DFT results

Crystal; System; Method; Remark; Result
TiN(100) (clean surface); "reaction triazole → C2H3N3* (with its ring open; triazole = 1,2,4-triazole), 1.16 nm² cell, gas at 10 Pa"; transition-state theory on optB88-vdW//r²SCAN+rVV10; "r2SCAN+rVV10 missed its lab check on sticking probabilities; with estimated vibrations"; "log₁₀ of the net reaction rate per surface site (s⁻¹) at 150 °C, side reactions ignored -0.3; log₁₀ of the net reaction rate per surface site (s⁻¹) at 250 °C, side reactions ignored -0.1; log₁₀ of the net reaction rate per surface site (s⁻¹) at 350 °C, side reactions ignored -0.1; log₁₀ of the net reaction rate per surface site (s⁻¹) at 450 °C, side reactions ignored -0.1"
the third transition state in the aqueous cleavage of the Si-N bond of Si(NH2)2F-NHSiH3 (a cluster model of silicon nitride) by HF2⁻; "no further explicit waters, etchant at 1 mol/L, associative path; at this point: Si-N breaks"; B3LYP-D4/C-PCM; -; "Si–N distance to the leaving group 2.892 angstrom; magnitude of the imaginary frequency ν‡ 90 cm-1"
clean Mo(110); reaction HBpin → B(pin)* + H* (HBpin = pinacolborane), 1.12 nm² cell; r²SCAN+rVV10; -; "Bader partial charge on the reacting Mo atom in the transition-state structure 0.19 e; Bader partial charge on the reacting B atom in the transition-state structure 1.24 e; Bader partial charge on the reacting H atom in the transition-state structure -0.36 e"
replacement of H2O in [MnF2(H2O)4] by F⁻ to form [MnF3(H2O)3]⁻ in aqueous solution; -; ωB97M-V/C-PCM//B3LYP-D4 with no outer waters; the same calculation in ωB97M-V/SMD missed its lab check; binding constant expressed as log10 K at 25 °C 8.7